Calculated properties

- amorphous InGaZnO4, O atom (neighbours Zn at 1.86 Å (which has 3 O), In at 2.04 Å (5 O), In at 2.10 Å (5 O); 3.3 Å from the defect) at an O vacancy (charge +2; the missing O was bonded to 2 In and 1 Ga; nearest metals In at 2.3 Å, Ga at 2.9 Å, In at 3.0 Å, Ga at 3.7 Å and Ga at 3.8 Å), 1 eV broadening applied, energy calibrant: measured ZnO peak: r2SCAN with half a core hole (remark: not checked against measurements; a learned potential made the glass) O K-edge absorption cross section at the 1st of 4 peaks 0.85 Mb, cross section at the 2nd of 4 maxima in the O K-edge NEXAFS 0.88 Mb, O K-edge XANES intensity at the top of peak 3 of 4 (as a cross section) 0.95 Mb, σ_peak (O K-edge, peak 4 of 4) 0.46 Mb